Computed values

Task: estimate the LC-ωPBE-D3(BJ)/SMD//B3LYP-D4 result for the aqueous cleavage of the Ga-P bond of Ga(OH)2(H2O)-PH2 (a cluster model of GaP) by water (4 further explicit waters, in pure water, hydrolysis) (remark: this method missed its lab check; in ωB97M-V/SMD it lies below a neighboring minimum, so is no barrier from that side; includes the metal's uptake of water; the metal may hold too few waters).
Answer: Gibbs energy at 25 °C of the second transition state, where the gallium–phosphorus bond breaks, referenced to infinitely separated reactants 3.1 kJ/mol

Q: What does r2SCAN+rVV10 give for the reaction Si-O + NH3 → Si-NH2 + H-O of one molecule with one Si-O bond in amorphous MgSiO3 (at one 1.56 Å bond picked for a low transition state and for a low product, with the attacked Si bonded to 4 O, and the leaving O to 1 Si and 1 Mg at an angle of 135° to the bond) (remark: this method missed its lab check on reaction energies; a learned potential made the glass; other bonds change too; the search is unsure in glasses with a metal; the attacked bond doesn't fully break)?
A: The ΔE_rxn (vs. free molecule + empty glass, negative = favourable) is -0.15 eV.

Task: estimate the rev-vdW-DF2 with HSE06 band edges result for the point defect W_{Zr} in monoclinic ZrO2 (with the pure elements as reservoirs) (remark: not checked against measurements).
Answer: E_form (EF at midgap) 4.50 eV and most stable charge state with the Fermi level at midgap 2 e

Task: estimate the r2SCAN+rVV10//rev-vdW-DF2 result for CH2CNHC* → CH2CNC* + H* on Co(0001) (remark: the same calculation in rev-vdW-DF2 missed its lab check).
Answer: activation energy (Ea) relative to the adsorbed reactant state 1.22 eV

Q: What does r2SCAN+rVV10 give for the etch step (*Ge)2(*GeH)GeF + HF(g) + HF(g) → (*Ge)2GeF2 + *GeH2 + HF(g) (HF breaking the Ge-Ge dimer bond, with a second HF as the proton's relay) on H-terminated Ge(100)-(2×1) (one H per dimer atom) (1.28 nm² cell) (remark: this method missed its lab check on barriers; a higher saddle may lie on the way)?
A: The energy barrier from the adsorbed reactants to the transition state is 1.59 eV, the ΔE‡ measured from the separated reactants is 0.61 eV and the Ea,rev (from adsorbed products) is 1.75 eV.

Q: What does HSE06 on r2SCAN+rVV10 geometries give for wurtzite Al0.67Sc0.33N co-doped with Mg (8.33% of cation sites) and Hf (8.33% of cation sites) (stress-free, one quasi-random Al24Sc16Hf4Mg4N48 cell) (remark: this method missed its lab check)?
A: The calculated band gap (counting any defect levels) is 3.52 eV.

Task: estimate the PBEsol on r2SCAN geometries result for copper diffusing by the vacancy mechanism in RuAl in Pm-3m, No. 221 (on Al's site, paired with a vacancy of Al, rich limits set by the pure elements or spontaneous vacancies, ignoring other compounds) (remark: the same calculation in r2SCAN missed its lab check; a structure wasn't relaxed in its final electronic state; an upper bound; the vacancy wasn't relaxed in its final electronic state; diffusion in real samples may be far faster).
Answer: activation energy for diffusion including vacancy formation in the ruthenium-rich limit 5.64 eV and activation energy for diffusion including vacancy formation in the aluminum-rich limit 6.89 eV

Task: estimate the LAK on r2SCAN geometries result for an O atom (neighbours Ga at 1.84 Å (which has 3 O), Ga at 1.94 Å (5 O), Ga at 1.99 Å (6 O); 2.9 Å from the defect) at an O vacancy (charge +1; the missing O was bonded to 3 Ga; nearest metals Ga at 1.6 Å, Ga at 1.9 Å, Ga at 2.3 Å, Ga at 3.0 Å and Ga at 3.7 Å) in Ga2O3 in the amorphous phase (remark: a learned potential made the glass; this form is never the stable one in HSE06).
Answer: local s spin magnetization inside the PAW sphere 0.005 electrons and p-orbital spin population in the atom's PAW sphere 0.054 electrons

Task: estimate the r2SCAN+rVV10 with HSE06 band edges result for As on Se's site in cristobalite-like GeSe2 in I-42d (in the growth that favours it most, with chemical potentials relative to the elements of 0 eV for As and -0.29 eV for Se) (remark: not checked against measurements).
Answer: E_form at the VBM (q = +1) 0.61 eV, E_form at the VBM (q = 0) 0.98 eV, E_form at the VBM (q = -1) 2.25 eV and E_form (EF at midgap) 0.98 eV

Task: estimate the LAK on r2SCAN geometries result for an O atom (bonded to 2 In, 1 Ga and 1 Zn; 2.95 Å from the defect) at interstitial H (charge -1; as a hydroxyl; nearest metals Zn at 2.2 Å, In at 2.4 Å, In at 2.6 Å, In at 2.7 Å and Ga at 3.0 Å) in amorphous In-Ga-Zn oxide (In:Ga:Zn = 3:1:2) (remark: such values missed their lab check; a learned potential made the glass; metals trap two of the electrons, and in HSE06 such forms are almost never as stable as charge +1).
Answer: oxygen-17 quadrupolar coupling C_Q 3.18 MHz

Task: estimate the DFT (PBEsol) result for Sc-substituted wurtzite GaN (25% cation-site substitution) ((0001) film at -3% biaxial strain, one quasi-random Ga36Sc12N48 cell, single domain) (remark: not checked against measurements).
Answer: piezoelectric tensor component e33 0.67 C m⁻², piezoelectric tensor component e31 -0.66 C m⁻², piezoelectric tensor component e15 -0.45 C m⁻² and e31,eff of a substrate-clamped thin film -0.93 C m⁻²

Task: estimate the DFT (r2SCAN) result for La-substituted wurtzite Al0.67Sc0.33N (8.33% cation-site substitution) ((0001) film at -3% biaxial strain, one quasi-random Al28Sc16La4N48 cell) (remark: the same calculation in r2SCAN+rVV10 missed its lab check).
Answer: thickness-mode electromechanical coupling coefficient kt² 7.7 %

Task: estimate the DD-PBE0 result for interstitial O in loosely packed, low-density amorphous InGaZnO4 (4.75 g/cm³) (at a site where it rests at charge 0 as a peroxide ion, with O bonded to Ga at 1.91 Å, Zn at 2.03 Å, and O bonded to Ga at 1.89 Å, Zn at 2.20 Å) (remark: a learned potential made the glass; not checked against measurements, and a related check on crystals missed; a single hole may be bound too weakly; one site in one model; a lower form of another sort isn't counted).
Answer: (0/1-) thermodynamic transition level below the conduction band edge 1.06 eV, (1-/2-) thermodynamic transition level below the conduction band edge 2.14 eV, (0/1-) thermodynamic transition level above the valence band edge 3.21 eV and (1-/2-) thermodynamic transition level above the valence band edge 2.13 eV

Q: What does RPBE-D3//r2SCAN+rVV10 give for VO(OiPr)3 adsorbed on α-cristobalite SiO2(101) with 4.9 single silanols per nm² (coverage 0.61 per nm², intact) (remark: the same calculation in r2SCAN+rVV10 missed its lab check)?
A: The binding energy to the surface (negative if bound) is -1.24 eV.

Q: What does optB88-vdW//rev-vdW-DF2 give for the surface reaction MoNF3(ads) + H(ads) → MoNF2(ads) + HF(ads) on Mo/N-terminated β-Mo2N(001) (remark: the same calculation in rev-vdW-DF2 missed its lab check)?
A: The transition-state energy relative to the separately adsorbed reactants is 2.31 eV.

Q: What does ωB97M-V/SMD//B3LYP-D4 give for HO2⁻-mediated Si–H bond oxidation of the SiGe model cluster SiH(GeH3)F–H in aqueous solution (3 further explicit waters, etchant at 1 mol/L, multistep oxidation) (remark: this method missed its lab check; probably too high, as this functional overestimates saddles with a long O-O bond)?
A: The electronic energy of the second transition state relative to the separated reactants (H-O forms, Si-H breaks, O-O breaks and H transfer) is -15.8 kJ/mol.

Q: What does scalar-relativistic LDA give for the Ag–Ir pair (neutral atoms, isolated) (lowest electronic state found, head-on collision, by centre-of-mass energy) (remark: not checked against measurements; lacks spin-orbit coupling, which matters here)?
A: The r_min at 1 eV is 1.917 Å, the r_min at 3 eV is 1.838 Å, the r_min at 10 eV is 1.674 Å, the r_min at 30 eV is 1.466 Å and the r_min at 100 eV is 1.210 Å.

Q: What does scalar-relativistic r2SCAN give for the Al–Rb pair (neutral atoms, isolated) (lowest electronic state found, spin-unrestricted) (remark: spin-contaminated, so the true ground state's may differ)?
A: The number of spin-up minus spin-down electrons with the atoms 0.7 Å apart is 0.00 and the number of spin-up minus spin-down electrons with the atoms 0.8 Å apart is 0.00.

Q: What does LAK on r2SCAN geometries give for a Ga atom (bonded to 5 O at 1.86 to 2.04 Å) in amorphous In-Ga-Zn oxide (In:Ga:Zn = 2:3:1) (defect-free, quenched sample 2) (remark: such values missed their lab check; a learned potential made the glass)?
A: The ⁷¹Ga quadrupole coupling constant (C_Q) is 15.4 MHz.

Task: estimate the optB88-vdW//r2SCAN+rVV10 result for the reaction Mo(C6H6)* + H2 → MoH(C6H6)* + H* (with that H on an atom that held the fragment) on a-Al2O3 (7.2 OH nm⁻²) with adsorbed Mo(C6H6) formed from Mo(C6H6)2 by release of C6H6 (1.11 nm² cell) (remark: not checked against measurements; one patch of a glass that a learned potential made; the precursor's own reaction is doubtful; the slab has a lower form).
Answer: ΔE_rxn (separated reactants → adsorbed products, surface annealed) 0.76 eV

Q: What does CCSD(T)//ωB97X-D3(BJ) give for the gas-phase ion-pair formation e⁻ + Cu(PMe3) → Cu⁻ + PMe3⁺ + e⁻ (remark: not checked against measurements)?
A: The thermodynamic threshold (T = 0 K) is 7.56 eV.

Task: estimate the rev-vdW-DF2 result for the CHCHO adsorbate on W(110).
Answer: shortest C–W bond length between adsorbate and surface 2.14 Å, shortest O–W bond length between adsorbate and surface 2.04 Å, maximum C-H bond length within the adsorbate 1.11 Å, intramolecular C–C bond length of the adsorbed species 1.46 Å and d_C–O of the adsorbed species 1.43 Å

Task: estimate the r2SCAN+rVV10 result for polar orthorhombic ZrO2 (space group 29) with cation-site In at 12.5% and compensating O vacancies on 3.12% of the O sublattice (stress-free, one quasi-random Zr28In4O62 cell).
Answer: unit-cell volume per cation site 34.15 Å³ and mean polar shift of the anions from ideal fluorite positions 0.241 Å

Task: estimate the ωB97M-V//ωB97X-D3(BJ) result for the gas-phase dissociative electron attachment e⁻ + SnEtCl3 → SnEtCl2⁻ + Cl (remark: not checked against measurements).
Answer: thermodynamic threshold (T = 0 K) 0.68 eV